Simulation summary

PBEsol run on Ba4Si2N4Br2ICl (P1) (remark: doubtful) finished: hole mass (harmonic mean over directions) = 4.449 m_e
GLLB-SC run on t-hafnium oxide, -0.8% uniaxial strain parallel to [110] (remark: doubtful) finished: hole mass (harmonic mean over directions) = 1.578 m_e
r2SCAN+D3(BJ) run on C4H5F2NO2 (P21/c), at 4.5 GPa (remark: doubtful) finished: hole mass (harmonic mean over directions) = 7.161 m_e
mBEEF run on C14H8S2 (#14) (remark: doubtful) finished: hole mass (harmonic mean over directions) = 5.431 m_e